amorphous MgSiO3, one H2O molecule, at one cell's bottleneck, centred 1.51 Å from the nearest atom of the undisturbed glass, closest contact H to O 1.69 Å, at the transition state | r²SCAN+rVV10 (remark: a learned potential made the glass; for the intact gas, which may also react with the glass; the gas reacts beyond the saddle; one of the path's saddles is unconfirmed, so the barrier may be too low; a lower path may be missing; the top is approximate, as no saddle converged) | q_Bader(molecule) -0.08 e | maximum intramolecular bond length d_max 0.998 Å | max. atomic displ. (host atoms) 0.81 Å | glass-network distortion energy ΔE_dist 1.98 eV
amorphous ZrSiO4 network, one H2 molecule, at one cell's bottleneck, in a ring of 3 Zr, 2 Si and 5 O atoms, centred 1.6 Å from the nearest atom of the undisturbed glass, closest contact H to O 1.98 Å, at the transition state | r²SCAN+rVV10 (remark: a learned potential made the glass; bonds of the glass change) | q_Bader(molecule) -0.02 e | separation of the bonded atoms in the molecule 0.736 Å | max. atomic displ. (host atoms) 1.06 Å | glass-network distortion energy ΔE_dist 0.26 eV | deformation energy E_def remaining after guest removal 0.05 eV
amorphous SnO2 network, one N2 molecule, at rest in the lowest-energy site of one cell, centered 1.36 Å from the nearest atom of the pristine glass, shortest contact N–O 2.38 Å | r²SCAN+rVV10 (remark: a learned potential made the glass; bonds of the glass change; for the intact gas, which may also react with the glass) | q_Bader(molecule) -0.09 e | separation of the bonded atoms in the molecule 1.112 Å | max. atomic displ. (host atoms) 1.11 Å | glass-network distortion energy ΔE_dist 0.78 eV | deformation energy E_def remaining after guest removal 0.04 eV
amorphous TiSi2O6 network, one HCl molecule, at rest in the lowest-energy site of one cell, centered 2.96 Å from the nearest atom of the pristine glass, shortest contact H–O 1.66 Å | r²SCAN+rVV10 (remark: a learned potential made the glass; for the intact gas, which may also react with the glass) | q_Bader(molecule) -0.03 e | separation of the bonded atoms in the molecule 1.326 Å | max. atomic displ. (host atoms) 0.23 Å | glass-network distortion energy ΔE_dist 0.09 eV
amorphous Nb2O5 network, one triplet O2 molecule, site of lowest insertion energy in one supercell, nearest atom of the unperturbed glass 2.87 Å from its center, tightest contact O–O 2.92 Å, thermal motion neglected | r²SCAN+rVV10 (remark: a learned potential made the glass; the search can miss sites where the gas takes an electron or reacts) | q_Bader(molecule) -0.03 e | ratio of the molecule's spin magnetic moment to its gas-phase value 0.99 | separation of the bonded atoms in the molecule 1.224 Å | max. atomic displ. (host atoms) 0.06 Å | glass-network distortion energy ΔE_dist 0.01 eV
amorphous Si2N2O network, one H2O molecule, at one cell's bottleneck, in a ring of 6 Si, 4 N and 2 O atoms, centred 1.89 Å from the nearest atom of the undisturbed glass, closest contact H to O 1.29 Å, at the transition state | r²SCAN+rVV10 (remark: a learned potential made the glass; for the intact gas, which may also react with the glass) | q_Bader(molecule) -0.16 e | maximum intramolecular bond length d_max 1.030 Å | max. atomic displ. (host atoms) 0.48 Å | glass-network distortion energy ΔE_dist 2.59 eV
amorphous As2Se3 network, one CO2 molecule, transition state at a single cell's bottleneck: centre to nearest atom of the empty glass 1.46 Å, shortest guest–glass separation C···Se 2.87 Å | r²SCAN+rVV10 (remark: a learned potential made the glass; a lower path may be missing; the top is approximate, as no saddle converged) | q_Bader(molecule) -0.11 e | maximum intramolecular bond length d_max 1.171 Å | max. atomic displ. (host atoms) 1.46 Å | glass-network distortion energy ΔE_dist 0.95 eV
amorphous GeSe, one H2O molecule, at one cell's bottleneck, centred 2.07 Å from the nearest atom of the undisturbed glass, closest contact H to Se 2.00 Å, at the transition state | r²SCAN+rVV10 (remark: a learned potential made the glass; bonds of the glass change; what the saddle joins is unconfirmed; the barrier is only a lower bound for its path; a lower path may be missing) | q_Bader(molecule) -0.06 e | maximum intramolecular bond length d_max 1.010 Å | max. atomic displ. (host atoms) 1.39 Å | glass-network distortion energy ΔE_dist 1.74 eV